r2SCAN+rVV10 run on α-cristobalite SiO2(101) with 4.9 single silanols per nm², reaction O-SiMe3* + ZnEt2 → O-ZnEt* + SiMe3Et (inhibitor's displacement; following O-H* + SiMe3(NMe2) → O-SiMe3* + HNMe2; the grafted Si is bonded to one O of the surface), 1.63 nm² cell finished: transition-state interatomic distance of the Zn–O bond made in the reaction = 2.12 angstrom, transition-state interatomic distance of the Si–C bond made in the reaction = 2.33 angstrom, transition-state interatomic distance of the Si–O bond broken in the reaction = 1.97 angstrom, transition-state interatomic distance of the Zn–C bond broken in the reaction = 2.10 angstrom, lower bound on ν_imag at the transition state = 139 cm-1
r2SCAN+rVV10 run on hydroxylated wurtzite ZnO(0001), with 5.6 bridging OH per nm², reaction O-ZnEt* + N2O → O-Zn(OEt)* + N2 (oxidant's insertion; following O-H* + ZnEt2 → O-ZnEt* + C2H6; the grafted Zn is bonded to one O and one OH of the surface), 1.08 nm² cell (remark: a structure isn't fully relaxed; the polar slab has an unscreened field) finished: transition-state interatomic distance of the Zn–O bond made in the reaction = 1.89 angstrom, transition-state interatomic distance of the C–O bond made in the reaction = 2.35 angstrom, transition-state interatomic distance of the Zn–C bond broken in the reaction = 2.09 angstrom, transition-state interatomic distance of the O–N bond broken in the reaction = 1.58 angstrom, lower bound on ν_imag at the transition state = 561 cm-1